First-principles data

bilayer of GaSe-type GaInS2 (S-Ga-In-S from the bottom) on GaSe with its upper layer shifted 5/6 of the cell's long diagonal from AbbA AccA stacking, sites lettered from the bottom, anions in capitals, strained to a common lattice, AbbA BaaB is at 1/3
functional: r2SCAN+rVV10
remark: not checked against measurements
E$_{rel}$ vs. AbbA BaaB stacking: 44.94 meV per unit cell
vertical distance between the nearest atomic planes of adjacent layers: 3.606 Å
ΔV (top vacuum − bottom vacuum): -372.5 mV